Computed values

HSEsol predicts that tetragonal RbInTe2 (I4/mcm) has a volume of 35.5 Å³ per atom.

DFT-PBE gives hexagonal SmRu2 (P6/mmm) an energy of formation of 0.01 eV per atom.